DFT results

Crystal; System; Functional; Remark; log10 k_fwd (k_fwd in s⁻¹, adsorbed reactant) at 400 °C
amorphous SiO₂ surface with an OH density of 4.1 nm⁻²; "reaction MoOF4 → MoOF3* + F* at a full inhibitor layer of (dimethylamino)trimethylsilane (bound by SiMe3(NMe2) + H* → SiC3H9* + C2H7N; 2.8 per nm²), less one molecule per cell,, cell footprint 1.45 nm², gas pressure set to 10 Pa"; transition-state theory on HSE06-D3(BJ)//r2SCAN+rVV10; "not checked against measurements; an unconfirmed saddle; one patch of a glass that a learned potential made; the slab has a lower form; with estimated vibrations"; 5.4